With MACE-MPA-0 (machine-learned potential), we obtain for a neutral Ga_i center in Ga2CO (P3m1, No. 156) (supercell size: 36 atoms, reference: pure elements) a formation energy E_f of 1.63 eV.
Calculations on a neutral P_In center (next to 1 P and 3 Sb) in In2PSb (P3m1, No. 156) (supercell size: 36 atoms, reference: pure elements) with PET-OMat-S (machine-learned potential) yield a formation energy E_f of 1.15 eV.
With SevenNet-l3i5+D3(BJ) (machine-learned potential), we obtain for a neutral Sc vacancy (site 2 of 2) in YSc2AlN4 (P2/m) (32-atom cell, from the pure elements) (remark: doubtful: the cell's symmetry or starting geometry may have kept it from a lower structure) a formation energy E_f of 6.47 eV.
Calculations on a neutral C_i center in cubic LuH2 (24-atom simulation cell, H-rich chemical potentials) with TPSS (remark: doubtful: it includes the strain energy of another functional's geometry) yield a formation energy E_f of 1.44 eV.